formula; symmetry; system; theory; remark; E_surf [J m-2]
YTaO4; P21/c; (010) surface, 7.4 Å film; RPBE; doubtful: it includes the strain energy of another functional's geometry; 0.73
hexagonal lithium antimonide(0001) surface; -; thickness t = 8.3 Å; MACE-MPA-0+D3(BJ) (machine-learned potential); -; 0.66
Ru2CuAl; Pmn21; (100) surface, 4.3 Å film; DFT (PBEsol); -; 1.80
Sc3Cd(0001) surface; P6_3/mmc, No. 194; thickness t = 15.6 Å; DFT (PBE); -; 1.17
IrO2; Pa-3; (001) surface, 9.7 Å film; revPBE; doubtful: it includes the strain energy of another functional's geometry; 1.47
CoNiSi4; C2/m; (100) surface, 12.3 Å film; PET-OMat-S (machine-learned potential); -; 1.30
NaC; I41/acd; (110) surface, 4.7 Å film; AM05; doubtful: it includes the strain energy of another functional's geometry; 0.41
TaTiC2(110) surface; P4/mmm, No. 123; thickness t = 6.6 Å; DFT (PBEsol); -; 1.79
K2Ba3Sr3; R3m; (11-20) surface, 3.5 Å film; DFT (PBE); -; 0.28
InAgTe2(100) surface; P-42_1m, No. 113; thickness t = 7.3 Å; PET-OMat-S (machine-learned potential); -; -0.01
K5Sr2As3; I4/mmm; (100) surface, 10.8 Å film; PET-OMat-S+D3(BJ) (machine-learned potential); -; 0.46
AgPb(110) surface; Pm-3m, No. 221; thickness t = 7.8 Å; revPBE; doubtful: it includes the strain energy of another functional's geometry; 0.33
wurtzite indium antimonide(11-20) surface; -; thickness t = 11.4 Å; DFT-LDA; -; 0.47
Cd2NF(11-20) surface; R-3m, No. 166; thickness t = 6.9 Å; PBEsol+D3(BJ); doubtful: it includes the strain energy of another functional's geometry; 1.30
Nb3CN2(001) surface; Immm, No. 71; thickness t = 4.7 Å; DFT (PBE); doubtful: it includes the strain energy of another functional's geometry; 1.92
delafossite LaCuO2; R-3m; (11-20) surface, 7.6 Å film; DFT (PBE); doubtful: it includes the strain energy of another functional's geometry; 0.69
In2GaP3(100) surface; Imm2, No. 44; thickness t = 8.0 Å; PW91; doubtful: it includes the strain energy of another functional's geometry; 0.60
bismuth oxide(0001) surface; R-3c, No. 167; thickness t = 4.6 Å; MACE-MPA-0 (machine-learned potential); -; 0.48
TlBiCl4; Cmmm; (010) surface, 5.1 Å film; DFT (PBEsol); -; 0.04
Pt3Pd2; R-3m; (10-11) surface, 7.1 Å film; EAM (force field); -; 2.19
t-hafnium oxide(100) surface; -; thickness t = 5.4 Å; SevenNet-0 (machine-learned potential); -; 1.60
IrPt; R-3m; (10-10) surface, 6.3 Å film; DFT-LDA; -; 2.63
YAuGe; P63mc; (11-20) surface, 4.5 Å film; SCAN; doubtful: it includes the strain energy of another functional's geometry; 1.45
NiSb2; Pnnm; (100) surface, 5.2 Å film; PET-OMat-S (machine-learned potential); -; 1.04
ZrPtSi2(100) surface; Pmn2_1, No. 31; thickness t = 8.2 Å; PW91; doubtful: it includes the strain energy of another functional's geometry; 1.19
Li2CuAlAs2(11-20) surface; R3m, No. 160; thickness t = 6.2 Å; DFT (PBE); doubtful: it includes the strain energy of another functional's geometry; 0.54
HfVN2; P-6m2; (11-20) surface, 5.9 Å film; PET-OMAD-S (machine-learned potential); -; 2.34
InGa4As5(11-20) surface; R3m, No. 160; thickness t = 6.1 Å; DFT (PBEsol); -; 0.66
monoclinic lanthanum tantalate(001) surface; -; thickness t = 11.5 Å; SevenNet-0 (machine-learned potential); -; 0.80
CrB-type calcium monosilicide(001) surface; -; thickness t = 3.9 Å; r2SCAN meta-GGA; doubtful: it includes the strain energy of another functional's geometry; 0.91
fluorite cadmium fluoride(110) surface; Fm-3m, No. 225; thickness t = 11.2 Å; optB86b-vdW; doubtful: it includes the strain energy of another functional's geometry; 0.69
CsBSe3; P21/c; (001) surface, 11.8 Å film; PET-OMAD-S (machine-learned potential); -; 0.28